Simulation summary

At the HSE06 ΔSCF on r²SCAN geometries level, a Ga atom (neighbours O at 1.82, 1.87 and 1.94 Å; H at 1.57 Å; nearest metal Ga at 3.14 Å; 1.57 Å from the defect) at an O vacancy holding two H (charge +2; as one H on metal and a hydroxyl; the missing O was bonded to 2 Ga and 1 Zn; nearest metals Ga at 1.9 Å, Ga at 2.2 Å, Zn at 2.6 Å, Ga at 3.0 Å and Ga at 3.6 Å) in amorphous 1:4:1 indium-gallium-zinc oxide (remark: not checked against measurements; a learned potential made the glass; without the cell's charged background, about 0.2 eV higher per unit of positive charge) shows a Ga 2p core-level binding energy shift relative to the Ga average in the defect-free film of 0.44 eV.

According to PBEsol on HSE06 geometries, Sc on Hf's site next to a vacancy of O in monoclinic HfO2 [P21/c] (charge 0, spin 1/2, on the O site with 3 Hf at a mean 2.08 Å, about C1 symmetry, nucleus: O with 3 Hf at 2.04 to 2.16 Å, 3.73 Å from the atom with the most spin) has an isotropic ¹⁷O hyperfine constant A_iso of -7.45 MHz, an electron–nuclear dipolar coupling constant T for ¹⁷O (A∥ = A_iso + 2T) of -1.19 MHz, a nuclear quadrupole coupling constant of ¹⁷O of 0.89 MHz and a spin-up minus spin-down electron count in the atom's Voronoi cell of 0.033 electrons.

According to optB88-vdW//rev-vdW-DF2, CHOH adsorbed on Ru(0001) precovered with 1.3 hfac per nm² (1.59 nm² cell, hfac: hexafluoroacetylacetonate) (remark: the same calculation in rev-vdW-DF2 missed its lab check on clean surfaces) has a formation energy taking CH4(g), H2O(g) and H2(g) as reference states of 0.98 eV.

At the r²SCAN + Kubo-Greenwood on PBEsol geometries level, randomly distributed substitutional Co on Si sites in Co2Si [Pnma] (12.0 per 100 lattice sites, or 36% of the Si sites, begun with parallel moments, atoms at rest, averaged over directions) (remark: may be somewhat high, as the method gives the perfect crystal a resistivity too; unreliable and perhaps mostly an artifact, as the method gives even the perfect crystal a sizable resistivity; the host has few or slow carriers, so it may be off severalfold; functionals differ widely on it; any ferromagnetism of this host is weak, and may not be real; this functional tends to overestimate metals' moments) shows a single-spin-channel residual resistivity ρ0 (spin parallel to the initial magnetisation) of 76 micro-ohm cm and a spin-down residual resistivity (spin antiparallel to the initial moments) of 450 micro-ohm cm.